Computed values

- Fe2SiO4 (R3m): DFT-r2SCAN (remark: not an altermagnet) degree of spin polarisation of a current flowing in the best direction 0.00 %, largest altermagnetic splitting between spin-up and spin-down bands 0.00 eV, mean altermagnetic spin-splitting energy ⟨ΔE⟩ 0.000 eV
- CuMg₉O₁₀ (C2/m): r2SCAN+U (remark: not an altermagnet) degree of spin polarisation of a current flowing in the best direction 0.00 %, largest altermagnetic splitting between spin-up and spin-down bands 0.00 eV, mean altermagnetic spin-splitting energy ⟨ΔE⟩ 0.000 eV
- Mn₄Fe₄F₂₅ (P1): r2SCAN+U degree of spin polarisation of a current flowing in the best direction 0.00 %, largest altermagnetic splitting between spin-up and spin-down bands 0.00 eV, mean altermagnetic spin-splitting energy ⟨ΔE⟩ 0.000 eV
- V3O4 (P2/c): r2SCAN+U (remark: not an altermagnet) degree of spin polarisation of a current flowing in the best direction 0.00 %, largest altermagnetic splitting between spin-up and spin-down bands 0.00 eV, mean altermagnetic spin-splitting energy ⟨ΔE⟩ 0.000 eV
- Bi₂RuO₅ (P2₁/c): DFT-r2SCAN (remark: not an altermagnet) degree of spin polarisation of a current flowing in the best direction 0.00 %, largest altermagnetic splitting between spin-up and spin-down bands 0.00 eV, mean altermagnetic spin-splitting energy ⟨ΔE⟩ 0.000 eV
- La4Ti2O9 (P2/c): r2SCAN+U (remark: not an altermagnet) degree of spin polarisation of a current flowing in the best direction 0.00 %, largest altermagnetic splitting between spin-up and spin-down bands 0.00 eV, mean altermagnetic spin-splitting energy ⟨ΔE⟩ 0.000 eV
- CsMo2Br7 (I41/amd): r2SCAN+U+rVV10 degree of spin polarisation of a current flowing in the best direction 0.00 %, largest altermagnetic splitting between spin-up and spin-down bands 0.00 eV, mean altermagnetic spin-splitting energy ⟨ΔE⟩ 0.000 eV, energy of the lowest non-altermagnetic order relative to the lowest altermagnetic order -4.6 meV per magnetic atom
- Cr₅Nb₂W₂O₁₈ (P4₂nm): r2SCAN+U degree of spin polarisation of a current flowing in the best direction 0.00 %, largest altermagnetic splitting between spin-up and spin-down bands 0.00 eV, mean altermagnetic spin-splitting energy ⟨ΔE⟩ 0.000 eV, energy of the lowest non-altermagnetic order relative to the lowest altermagnetic order -1.5 meV per magnetic atom
- SrMn₂Co₂Al₂Ge₂ (I4mm): DFT-r2SCAN (remark: not an altermagnet, but too close in energy to one to be ranked) degree of spin polarisation of a current flowing in the best direction 0.00 %, largest altermagnetic splitting between spin-up and spin-down bands 0.00 eV, mean altermagnetic spin-splitting energy ⟨ΔE⟩ 0.000 eV
- LiNiO2 (C2/m): r2SCAN+U (remark: not an altermagnet) degree of spin polarisation of a current flowing in the best direction 0.00 %, largest altermagnetic splitting between spin-up and spin-down bands 0.00 eV, mean altermagnetic spin-splitting energy ⟨ΔE⟩ 0.000 eV
- BaCoP₂O₇ (P1̄): r2SCAN+U degree of spin polarisation of a current flowing in the best direction 0.00 %, largest altermagnetic splitting between spin-up and spin-down bands 0.00 eV, mean altermagnetic spin-splitting energy ⟨ΔE⟩ 0.000 eV
- Cu3ScO6 (Cmmm): r2SCAN+U (remark: not an altermagnet) degree of spin polarisation of a current flowing in the best direction 0.00 %, largest altermagnetic splitting between spin-up and spin-down bands 0.00 eV, mean altermagnetic spin-splitting energy ⟨ΔE⟩ 0.000 eV